Simulation summary

Compound & Symmetry & Case & Functional & Remark & Result \\
\hline
W3P2N & R32 & - & r2SCAN meta-GGA & - & volume 13.1 Å³/atom \\
BaPdSi3 & I4mm & (100) facet, 8.7 Å thick film & AM05 & doubtful & density of states within about 0.2 eV of the Fermi level 0.370 states/eV per atom \\
Ti5GeSi2 & Ama2 & neutral Si self-interstitial (Si(i)), relative to the pure elements, supercell of 32 atoms & DFT-LDA & doubtful: it includes the strain energy of another functional's geometry & formation energy -1.07 eV \\
SrAg2AlSe4 & I222 & (001) surface, 11.7 Å film & r2SCAN meta-GGA & - & mean distance to the nearest neighbour 2.548 Å; distance between the film's outermost nuclei 10.53 Å; shortest distance between two atoms 2.386 Å \\
Ba3Pt4Zn7 & P-1 & neutral Zn interstitial, 28-atom cell, from the pure elements & HSE06 hybrid DFT & doubtful: it includes the strain energy of another functional's geometry & formation energy 0.63 eV \\
Hf4Ni3P8 & P-4m2 & Se substitutional on P (Se(P)) (site 3 of 4), 12.5% Se doping & r2SCAN meta-GGA & - & lattice constant a 3.578 Å; lattice constant c 17.74 Å; mean distance from the doped site to its 2 nearest neighbours 2.342 Å; change in volume per atom 2.450 % \\
SbTe & P-3m1 & Ti substitutional on Sb (Ti(Sb)) (site 3 of 3), 1 out of 18 & PET-OMat-S+D3(BJ) (machine-learned potential) & - & substitution energy 0.34 eV \\
ZnIn3AsSe4 & P1 & neutral Se self-interstitial (Se(i)), supercell of 36 atoms & DFT (PBEsol) & - & calculated widest gap near the Fermi level 0.582 eV; calculated gap between filled and empty levels 0.582 eV \\
Ga2AlB2As5 & Cm & Ge substitutional on B (Ge(B)) (site 1 of 2), 1 out of 12 & r2SCAN meta-GGA & - & lattice constant a 19.79 Å; lattice constant b 3.802 Å; lattice constant c 5.290 Å; mean distance from the doped site to its 4 nearest neighbours 2.464 Å; change in volume per atom 1.729 % \\
ThNAt & P4/nmm & 2D form, layer count 1 & r2SCAN+D3(BJ) & - & formation energy -2.02 eV/atom \\
Mn2Fe9Pt & P2/m & - & WC & - & density of states within about 0.4 eV of the Fermi level 1.028 states/eV per atom; spin polarisation near the Fermi level 18.08 %; largest spin moment on one atom 2.452 μB \\
AlB2PAs2 & Imm2 & neutral P-on-As antisite, 30-atom cell, from the pure elements & HSE06 hybrid DFT & doubtful: it includes the strain energy of another functional's geometry & formation energy -0.34 eV \\
Mg2TaAlB8 & P6/mmm & neutral Mg-on-Al antisite (Mg(Al)), relative to the pure elements, supercell of 48 atoms & MACE-MPA-0 (machine-learned potential) & - & formation energy 0.08 eV \\
Ti3Co2Ru2Al & C2/m & - & DFT (PBEsol) & - & density of states within about 0.4 eV of the Fermi level 0.622 states/eV per atom; spin polarisation near the Fermi level 22.54 %; largest spin moment on one atom 0.461 μB; energy of mixing from Ti3Ru4Al and Ti3Co4Al in the I4/mmm structure 4.869 meV/atom \\
ordered GeSe0.5Te0.5 & Pmc21 & 2D form, 2 monolayers & MS1 & doubtful: the cells may differ in a second way, such as a distortion that only some of them made, so their differences needn't come from the stated change & calculated band gap 0.64 eV \\
SbNO & Cc & - & MACE-MPA-0 (machine-learned potential) & - & volume 23.0 Å³/atom \\
CaPtGa & P-6m2 & (11-20) surface, 4.3 Å film & r2SCAN meta-GGA & - & work function 3.22 eV \\
ordered GaP0.125As0.75Sb0.125 & Pm & neutral As vacancy defect (v(As)) (site 1 of 6), supercell of 32 atoms & SCAN+rVV10 & - & calculated gap between filled and empty levels 0.000 eV \\
Fe4Co3PtNi2 & P4mm & (110) facet, 8.0 Å thick film & EAM (force field) & - & surface energy 1.91 J/m2 \\
Cr2MnZnF8 & C2/m & (100) surface, 3.4 Å film & r2SCAN meta-GGA & not the ground state & largest spin moment on one atom 4.318 μB \\
Nb4GaC2P & P-6m2 & neutral Nb self-interstitial (Nb(i)), supercell of 32 atoms & r2SCAN meta-GGA & - & density of states within about 0.4 eV of the Fermi level 0.336 states/eV per atom \\
MgCu2SnTe4 & P-42m & Sb substitutional on Te (Sb(Te)), 1 out of 16 & HISS & - & density of states within about 0.4 eV of the Fermi level 0.197 states/eV per atom \\
CdZn2S3 & Imm2 & neutral Zn vacancy defect (v(Zn)), relative to the pure elements, supercell of 30 atoms & DFT (PBEsol) & - & formation energy 4.17 eV \\
2H delafossite copper aluminum oxide & - & Pt substitutional on Cu (Pt(Cu)), 1 out of 8 & r2SCAN meta-GGA & - & net spin moment of the cell 0.945 μB; largest spin moment on one atom 0.210 μB \\